Computed values

Q: What does r²SCAN give for Pt4YLa2Ge3 (P-4m2)?
A: The field gradient Vzz (La) is 5.61 ×10²¹ V/m², the field gradient's asymmetry (La) is 0.14, the quadrupole coupling size (La) is 28.0 MHz, the highest NQR line (La) is 5.98 MHz, the field gradient Vzz (Y) is 7.57 ×10²¹ V/m² and the field gradient's asymmetry (Y) is 0.00.